Computed values

Calculations on SnPt5 (C2/m) with PET-OMat-S (machine-learned potential) (remark: doubtful: it relaxed to a cell whose proportions differ from the given one's by over 8%) yield a lowest optical phonon at the zone centre (negative if imaginary) of 54.41 cm⁻¹.

Calculations on Cu2ZnSrAs2 (P-3m1) with GGA-PBEsol yield a lowest optical phonon at the zone centre (negative if imaginary) of 46.65 cm⁻¹.